Computed values

With optB88-vdW, we obtain for Al<sub>3</sub>GaP<sub>2</sub>Sb<sub>2</sub> [Amm2] (-1% uniaxial strain along [001]) a hole mass (harmonic mean over directions) of 0.196 m_e. With PET-OMat-S (machine-learned potential), we obtain for CaLa<sub>2</sub>Zn<sub>6</sub> [P6/mmm] a formation energy of -0.34 eV/atom. Calculations on C<sub>2</sub>H<sub>6</sub>N<sub>10</sub>O<sub>2</sub> [P-1] with r2SCAN meta-GGA (remark: doubtful) yield a mean electron effective mass of 3.05 m_e. Calculations on Hf2Co3Ga [R-3m] with r2SCAN meta-GGA yield a density of 12.12 g/cm³, a mean distance to the nearest neighbour of 2.525 Å, a lattice constant a of 4.995 Å, a lattice constant c of 11.48 Å and a mean distance from the Hf site to its 16 nearest neighbours of 2.901 Å.